Simulation summary

HISS predicts that Zr on Hf's site next to interstitial H in monoclinic HfO2 (P21/c) (net spin 0 μB at charge +1 and 1 μB at charge 0) (remark: one charge is never the lowest (negative U); the host also self-traps holes; such values missed their lab check) has a photoluminescence linewidth at 0 K for recombination of a valence-band hole with the defect in charge state 0 of 0.56 eV. PBE0-D3(BJ)//ωB97X-D3(BJ) predicts that the reactant complex (RC) of the protolysis RhCl(PF3)2(g) + HCOOH(g) → Rh(HCOO)(PF3)2(g) + HCl(g) (calculated as a singlet) (remark: not checked against measurements) has an enthalpy change from the free reactants at 298 K of -125.3 kJ mol⁻¹. r2SCAN with semicore states gives an O atom (bonded to 3 In and 1 Ga at 1.91 to 2.47 Å) in amorphous In-Ga-Zn oxide (In:Ga:Zn = 10:1:1) (defect-free, quenched sample 2) (remark: such values missed their lab check; a learned potential made the glass) a ¹⁷O NMR quadrupolar coupling parameter C_Q of 2.37 MHz. r2SCAN with semicore states gives an O atom (bonded to 3 In at 2.07 to 2.16 Å) in In-Zn-O in the amorphous phase (In:Zn at. ratio 5:1) (melt-quench model no. 2, without defects) (remark: such values missed their lab check; a learned potential made the glass) a ¹⁷O NMR quadrupolar coupling parameter C_Q of 6.05 MHz. DFT (r2SCAN) predicts that orthorhombic (oIII, Pca2_1) Hf0.25Zr0.75O2 with 4.69% of its oxygen sites left vacant without charge compensation (stress-free, one Zr24Hf8O61 SQS, monodomain, 1 = long axis, 3 = polarization direction with fluorite as the nonpolar reference) (remark: not checked against measurements) has a 33 component of the piezoelectric strain tensor d of -4.3 pm/V, a 31 component of the piezoelectric strain tensor d of -2.3 pm/V, a 32 component of the piezoelectric strain tensor d of -2.3 pm/V, a 15 component of the piezoelectric strain tensor d of -2.9 pm/V, a 24 component of the piezoelectric strain tensor d of 7.9 pm/V and a d33,f piezo coefficient of a clamped thin film (c-axis direction) of -5.80 pm/V. PBE0-D3(BJ)//ωB97X-D3(BJ) predicts that the fragmentation of an isolated V(SH)2 molecule into V(SH)⁻ and SH upon electron attachment (remark: not checked against measurements) has a reaction threshold energy from thermochemistry at 0 K of 2.54 eV. RPBE-D3//r2SCAN+rVV10 gives SiHMe3 adsorbed on 4H-SiC(0001), with one H on each top Si atom (molecularly adsorbed at 1.02 per nm²) (remark: not checked against measurements) a ΔE_ads (negative means binding) of -0.30 eV. rev-vdW-DF2//r2SCAN+rVV10 gives HfCl4 on unpassivated Cu2O(111) (molecularly adsorbed at 0.81 per nm²) (remark: not checked against measurements; partly dissociated, with a bond stretched by over 18%; the gap nearly closes, so it's sensitive to the cell and method; a bond of the surface opens) a ΔE_ads (negative means binding) of -3.24 eV. optB88-vdW//r2SCAN+rVV10 gives the reaction C4H9S* → C4H9* + S* at a full inhibitor layer of butanethiol (bound by BuSH → C4H9S* + ½ H2; 5.7 per nm²) on clean Ru(0001) surface (1.57 nm² supercell) (remark: r2SCAN+rVV10 missed its lab check on layers' densities and losses) a ΔE‡ of 0.70 eV. ωB97M-V//ωB97X-D3(BJ) predicts that gaseous Rh(N2) (name: (dinitrogen)rhodium) (remark: not checked against measurements; unsure, as CCSD(T) disagrees; spin-contaminated) has an electron affinity (vertical) of 0.33 eV. DFT (r2SCAN) gives substitutional V on the Ir site at the (111) intrinsic stacking fault in cubic iridium (Fm-3m, #225) a vanadium Bader net charge at the nearest site to the fault plane of 1.39 e, a nearest-neighbour distance of V at the site closest to the fault plane of 2.672 angstrom, a vanadium Bader net charge away from the fault (bulk-like site) of 1.39 e, a nearest-neighbor distance of V far from the fault of 2.684 angstrom and a relaxation volume Ω_rel in the bulk-like region distant from the fault of -1.5 Å³. DFT (r2SCAN) predicts that an O atom (bonded to 4 Zn; to 1 In and 3 Zn without the defect; 3.47 Å from the defect) at an O vacancy (charge 0; the missing O was bonded to 2 In and 2 Zn; nearest metals In at 1.7 Å, Zn at 2.3 Å, In at 2.5 Å, Zn at 2.6 Å and Zn at 3.1 Å) in In-Zn-O in the amorphous phase (In:Zn at. ratio 1:3) (remark: such values missed their lab check; a learned potential made the glass; it may ionize in a larger cell; includes a lasting rearrangement of the glass) has a ¹⁷O NMR quadrupolar coupling parameter C_Q of -2.15 MHz and a quadrupolar asymmetry parameter ηQ of 0.51. a mean-field microkinetic model on optB88-vdW//rev-vdW-DF2 (worse than guessing on published processes) gives thermal ALD of PtSi on Si-terminated PtSi(011) (axes b < a < c) from Pt(acac)2, then SiH3CH3 (doses: 10 Pa for 2 s then 100 Pa for 10 s, with 5 s purges, acac: acetylacetonate) (remark: this model missed its lab check; the model has no sink for the precursor's carbon, so any that stays limits growth; saturation is unsure, as dense layers rebuild the surface; no growth of PtSi, with solid SiO2 favoured; that may be false, as this functional puts deposition too far uphill) a net Pt growth per cycle at 100 °C of 0.00 atoms/nm², a net Si growth per cycle at 100 °C of 0.00 atoms/nm², a net Pt growth per cycle at 400 °C of 0.00 atoms/nm² and a net Si growth per cycle at 400 °C of 0.00 atoms/nm². optB88-vdW//r2SCAN+rVV10 gives the reaction N-H* + Ru(PhEt)(Et-chd) → N-Ru(Et-chd)(PhEt·H)* (Ru(PhEt)(Et-chd) = (1-ethyl-1,4-cyclohexadiene)(ethylbenzene)ruthenium) at a full inhibitor layer of acetic acid (bound by AcOH + NH2* → C2H3O2* + NH3; 4.3 per nm²), less one molecule per cell, on a-Si3N4 surface bearing 4.3 NH2 groups and 4.3 NH groups per nm² (1.16 nm² supercell) (remark: not checked against measurements; a spectator ligand has slipped on or left its metal; an unconfirmed saddle; its edge-sharing tetrahedra may be unusually reactive; one patch of a glass that a learned potential made; the slab has a lower form) a transition-state energy referenced to the reactants at infinite separation of 1.33 eV and a change in transition-state energy due to the inhibitor (inhibited − uninhibited, most favorable site on each) of 0.61 eV. ωB97M-V/SMD//B3LYP-D4 with no outer waters predicts that [Pd(C3H4N2)(OH)(H2O)2]⁺(aq) (square planar, singlet, ligand bound by 1 ring N, protonated at ring N; ligand, in any protonation state: imidazole) has an energy of the highest occupied molecular orbital of -9.464 eV, an energy of the lowest unoccupied molecular orbital (which may be diffuse) of 0.210 eV, a continuum solvation energy of -302.0 kJ mol⁻¹ and a dipole moment in the center-of-mass frame of 8.72 D. ωB97M-V//ωB97X-D3(BJ) gives the gas-phase dissociative ionization e⁻ + InCl2(OCH2CF3) → InCl2 + OCH2CF3⁺ (rearranged) + 2 e⁻ (remark: not checked against measurements) a reaction threshold energy from thermochemistry at 0 K of 10.93 eV. LAK on r2SCAN geometries gives an In atom (bonded to 5 O; 3.55 Å from the defect) at an O vacancy holding one H (charge +1; as H on metal; the missing O was bonded to 2 In and 2 Zn; nearest metals Zn at 1.9 Å, In at 2.1 Å, In at 2.9 Å, Zn at 3.1 Å and Ga at 3.1 Å) in non-crystalline In–Ga–Zn oxide with [In]:[Ga]:[Zn] = 3:1:2 (remark: such values missed their lab check, which had only other elements; a learned potential made the glass) a nuclear quadrupole interaction constant C_Q(¹¹⁵In) of 177 MHz. DFT (r2SCAN) gives an In atom (bonded to 6 O at 2.17 to 2.34 Å) in In-Ga-O in the amorphous phase (In:Ga at. ratio 3:1) (melt-quench model no. 2, without defects) (remark: such values missed their lab check, which had only other elements; a learned potential made the glass) a nuclear quadrupole interaction constant C_Q(¹¹⁵In) of -66 MHz and a quadrupolar asymmetry parameter ηQ of 0.83. rev-vdW-DF2 predicts that an isolated Cu adatom on Cl-terminated Si(100)-(2×1) (one Cl per dimer atom) (remark: the same calculation in r2SCAN+rVV10 missed its lab check on barriers; the adatom is metastable, as it's lower once it enters or rearranges the surface) has a hopping barrier along the easiest diffusion direction of 0.184 eV. r2SCAN-D4//ωB97X-D3(BJ) gives the gas-phase ion-pair formation e⁻ + GeH2Ph → GeH2⁻ + Ph⁺ + e⁻ (remark: not checked against measurements) a reaction threshold energy from thermochemistry at 0 K of 9.62 eV. RPBE//rev-vdW-DF2 gives the reaction Ta(N(CH3)2)2(NH2)* → Ta(N(CH3)2)(NH2)* + N(CH3)2* on N-terminated ε-TaN(10-11) (remark: this method puts whole depositions too far uphill) a reaction energy E_rxn, non-interacting separate adsorbates of -0.23 eV. rev-vdW-DF2 predicts that the reaction Ni(PF3)4(g) + SiH3N(CH3)2(g) → NiSi(s) + 4 PF3(g) + CH3NCH2(g) + 2 H2(g) (remark: this method missed its lab check, putting depositions too far uphill) has a reaction energy without zero-point or thermal corrections of 2.18 eV, a Gibbs reaction energy at 200 °C, all gases at 1 bar each of -1.69 eV, a Gibbs reaction energy at 300 °C, all gases at 1 bar each of -2.39 eV and a Gibbs reaction energy at 400 °C, all gases at 1 bar each of -3.08 eV. r2SCAN-D4//ωB97X-D3(BJ) predicts that the gas-phase dissociation VCl3(NHMe) → VCl3 + NHMe (remark: not checked against measurements) has a dissociation energy at 0 K of 3.06 eV. B2GP-PLYP-D3(BJ)//ωB97X-D3(BJ) predicts that the gas-phase ion-pair formation e⁻ + SbEt2 → SbEt⁻ + C2H5⁺ + e⁻ (remark: not checked against measurements) has a reaction threshold energy from thermochemistry at 0 K of 9.17 eV. DFT (r2SCAN) gives Cl impurity in the Σ5 (001) twist GB of fcc Rh (Rh-site substitution at the loosest site, GB area per solute 0.72 nm²) (remark: this method missed its lab check) a ΔE_seg (bulk Rh substitutional reference, negative = exothermic segregation) of -1.25 eV. DFT (r2SCAN) predicts that an O atom (bonded to 3 In; to 3 In and 1 Ga without the defect; 1.54 Å from the defect) at interstitial H (charge +1; as a hydroxyl; nearest metals Ga at 2.3 Å, Ga at 2.5 Å, In at 2.7 Å, In at 3.1 Å and In at 3.3 Å) in In-Ga-O in the amorphous phase (In:Ga at. ratio 2:1) (remark: such values missed their lab check; a learned potential made the glass; includes a lasting rearrangement of the glass; the sign means little, as η is near 1) has a ¹⁷O NMR quadrupolar coupling parameter C_Q of 2.20 MHz and a quadrupolar asymmetry parameter ηQ of 0.97. ωB97X-D3(BJ) predicts that gaseous Pt(CO)2(OH2)⁻ (doublet, in loosely held pieces, anion of: aquadicarbonylplatinum) has a q_Hirshfeld(Pt) of -0.20 e and a Hirshfeld spin population on the Pt atom of 0.14. ωB97M-V//ωB97X-D3(BJ) predicts that the gas-phase dissociation BMe(NMe3)⁺ → BMe⁺ + NMe3 (remark: not checked against measurements) has a ΔE of dissociation at 0 K of 3.99 eV. r2SCAN + Boltzmann transport predicts that C54 TiSi2(001) with one surface Ti vacancy per cell (157 Å² surface cell, with a the shortest axis and c the longest) (remark: this method missed its lab check on pure metals; the bare face reconstructs in this cell) has a degree of diffuse electron scattering, 1 - p (0 when purely specular) of 0.709, a surface-scattering contribution to the resistivity–thickness product per surface, thick-film limit, averaged over current directions of 11.65 μΩ cm nm, a resistivity size-effect coefficient per surface, Δρ × t, thick-film limit, transport along [100] of 12.44 μΩ cm nm, a resistivity size-effect coefficient per surface, Δρ × t, thick-film limit, transport along [010] of 10.85 μΩ cm nm, a per-defect diffuse scattering cross section of 70.2 Å² and a Δ(ρt) relative to the clean surface, per defect per nm² of 11.53 μΩ cm nm. r2SCAN+rVV10 gives the TiN/o-Hf0.5Zr0.5O2/TiN stack in short circuit ((001)-oriented Pca2_1 film, Ti-terminated (111) electrodes) (8 cation planes thick, ordered alloy, rock-salt TiN strained to fit the film, abrupt single-domain model, polarization counted from cubic fluorite, with 1/2 O added for each outermost cation at its top interface, polarized away from the top interface, at the interface that the polarization points away from) (remark: not checked against measurements; the film became distorted at an interface) a number of contacts from film O to electrode Ti, normalized by interface area of 34.1 per nm², a minimum O(film)–Ti(electrode) interatomic distance d_min of 2.08 angstrom, a mean interfacial bond length between film O and electrode Ti of 2.18 angstrom, a number of contacts from film Hf to electrode Ti, normalized by interface area of 12.6 per nm², a minimum Hf(film)–Ti(electrode) interatomic distance d_min of 3.02 angstrom and a mean interfacial bond length between film Hf and electrode Ti of 3.46 angstrom. rev-vdW-DF2//r2SCAN+rVV10 predicts that the reaction [C4H9S]* + MoOF4 → F* + [C4H9S]MoOF3* at a full inhibitor layer of butanethiol (bound by BuSH → C4H9S* + ½ H2; 5.6 per nm²) on clean TiN(100) surface (1.78 nm² supercell) (remark: not checked against measurements; other bonds change too; the reference layer relaxed to a lower form) has an overall energy change of reaction from isolated reactants to isolated products of 0.71 eV. DFT (r2SCAN) gives O-deficient, Ca-doped monoclinic HfO2 (P21/c), 9.38% of cation sites holding Ca and 4.69% of O sites empty for charge neutrality (zero stress, one Hf29Ca3O61 special quasirandom structure (SQS)) a mean strain-clamped static permittivity, electronic plus ionic of 16.9, a smallest eigenvalue of the static εr tensor at zero strain change of 15.0, an intermediate principal low-frequency dielectric constant at constant strain, ionic plus electronic of 17.5 and a maximum principal value of the clamped static dielectric tensor (constant strain) of 18.4.